With r2SCAN, we obtain for LuErH₂O₂ (P4̄m2) (remark: 4f levels left out) a computed band gap of 4.06 eV.

With r2SCAN+rVV10, we obtain for AcLaO₂Te (Pmmn) a compression modulus of 71 GPa.

Calculations on lead tin telluride (PbSn₂Te₃) (Cmc2₁) with r2SCAN+rVV10 yield a shear modulus μ of 14 GPa and an E-modulus of 36 GPa.

Calculations on TiTaTe4 (P2/m) with r2SCAN+D4 yield a density of 7.35 g cm⁻³, an energy relative to the most stable decomposition products of 15 meV/atom and a DOS(E_F) of 0.53 per eV per atom.